DFT results

| compound | symmetry | method | ρλ along the worst axis [×10⁻¹⁶ Ω m²] |
|---|---|---|---|
| SSc8Se3Te4 | R-3m, no. 166 | r2SCAN | 91.0 |
| Hf3Ti2Zn | Cmmm, no. 65 | r2SCAN | 68.1 |
| Ca2ZrRh3 | Cmmm | r2SCAN | 15.2 |
| BiCa2NZn | P4/mmm, no. 123 | r2SCAN | 111 |